Formula  Symmetry  Case  Functional  Remark  Result
Ti2V2GaS8  Imm2  -  SevenNet-l3i5 (machine-learned potential)  -  volume 19 Å³ per atom
Mg5Pt6In  Immm  -  SevenNet-l3i5 (machine-learned potential)  -  shear modulus (Hill average) 43.10 GPa; Young's modulus (Hill average) 117.0 GPa; Poisson's ratio (Hill average) 0.357; longitudinal speed of sound in a polycrystal 4.016 km/s; transverse speed of sound in a polycrystal 1.895 km/s; elastic Debye temperature 250.8 K
B2 IrAl  Pm-3m  Ni substituting for Ir, 1 in 16  SCAN  doubtful: it includes the strain energy of another functional's geometry  substitution energy 0.9 eV
Mn₂Au₁₀AlIn  I4/mmm  -  r2SCAN  -  magnetic moment 0.7 μB per atom
Hf₄InC₂Sb  -  (112̄0)-oriented slab, roughly 8 angstroms thick, using the ordered phase's crystallographic axes, outermost antimony atoms replaced by arsenic  HSE06  -  density of states within about 0.2 eV of the Fermi level 0.380 states/eV per atom
Rb₂AgLiTe₂  P4̄m2  -  HSE06  -  volume 33 Å³ per atom
ScAu2Zn  Fm-3m  Ta substituting for Sc, 1 in 8  r2SCAN  -  substitution energy 2.4 eV
In₅Ga₂AsSb₆  P1  -  r2SCAN  -  theoretical gap between filled and empty levels 0.000 eV